Computed values

Rb2AgAuCl5F (Fmm2) was studied in HSE, where its energy of formation equals -1.2 eV/atom.
Within DFT-LDA, NbMoWSSe5 (Cm) is found to have a density of states within about 0.2 eV of the Fermi level of 0.369 states/eV per atom.